## ErGa (space group Cmcm), (100) surface, 4.3 Å film
GGA-PBEsol results
remark: doubtful
average DOS within approximately ±0.2 eV of the Fermi level: 4.162 states/eV per atom
spin polarization ratio near the Fermi energy: -84.92 %

## Ba2 O5 Ti2 (space group P4/mmm)
SCAN+rVV10 results
average DOS within approximately ±0.4 eV of the Fermi level: 0.363 states/eV per atom

## ordered TiIn₀.₅Ga₀.₅ (space group P4/mmm), (110) surface plane, slab thickness = 8.1 Å
r²SCAN+D3(BJ) results
surface formation energy: 1.8 J m⁻²

## As1 Be2 Ge2 P3 (space group C2), Ga_{Be} defect, 1 in every 8 substituted
SevenNet-l3i5 (machine-learned potential) results
substitutional energy: 0.2 eV

## As1 Au1 Sn1 (space group P3m1)
GGA-PBEsol results
average DOS within approximately ±0.4 eV of the Fermi level: 0.516 states/eV per atom

## As1 Te3 Y4 (space group Cmmm), Nᵢ⁰ defect, 32-atom cell, chemical potentials of the pure elements
optB88-vdW results
remark: doubtful: it includes the strain energy of another functional's geometry
ΔE_f: -1.5 eV

## Ga3 Hf1 Rh4 (space group P4/mmm)
r²SCAN+SOC results
average DOS within approximately ±0.4 eV of the Fermi level: 0.343 states/eV per atom

## Ga1 Hf5 Sb3 (space group P6₃/mcm), Ge_{Ga} defect, 1 in every 4 substituted
r²SCAN+SOC results
average DOS within approximately ±0.4 eV of the Fermi level: 0.366 states/eV per atom

## ordered Ge₀.₃₇₅Si₀.₆₂₅ (space group P2/m), P_{Si} defect (site 3 of 5), 1 in every 20 substituted
r²SCAN+SOC results
substitutional energy: 0.4 eV

## GaTaO₄ (gallium orthotantalate) (space group Pbcn), (010) surface plane, slab thickness = 5.8 Å
MACE-MPA-0 (machine-learned potential) results
surface formation energy: 0.4 J m⁻²

## Rb2Cd2OS2 (space group P-1)
HSE results
atomic volume: 26 Å³/atom

## RuCoNiCu2Al5 (space group Amm2)
GGA-PBEsol results
ΔE_f: -0.5 eV per atom